Crystal; Symmetry; Case; Method; Remark; Result
3C-SiC; F-43m; Pt on Si's site, in its lowest form at each charge; r2SCAN; "the spin is unsure; not checked against measurements"; "relaxation volume (charge -1, Fermi level at the valence band top) 7.6 Å³; relaxation volume (charge -1, Fermi level at the conduction band bottom) 8.0 Å³; slope of the formation energy with tensile biaxial strain in the (001) plane (charge -1, Fermi level at the valence band top) -144 meV/%; slope of the formation energy with tensile strain under uniaxial stress along [110] (charge -1, Fermi level at the valence band top) -77 meV/%"
monoclinic hafnium dioxide; -; carbon–niobium defect pair (C_O–Nb_Hf), in its lowest form at each charge; r2SCAN; not checked against measurements; "relaxation volume (charge -2, Fermi level at the valence band top) 7.8 Å³; relaxation volume (charge -2, Fermi level at the conduction band bottom) 6.0 Å³"
alpha-Al2O3; R-3c; La on Al's site next to interstitial O, in its lowest form at each charge; DD-r2SCAN; not checked against measurements; "relaxation volume (charge -2, Fermi level at the valence band top) 28.6 Å³; relaxation volume (charge -2, Fermi level at the conduction band bottom) 12.5 Å³; slope of the formation energy with tensile biaxial strain in the (001) plane (charge -2, Fermi level at the valence band top) -1161 meV/%; slope of the formation energy with tensile strain under uniaxial stress along [100] (charge -2, Fermi level at the valence band top, minimum over orientations) -437 meV/%; slope of the formation energy with tensile strain under uniaxial stress along [100] (charge -2, Fermi level at the valence band top, maximum over orientations) -385 meV/%"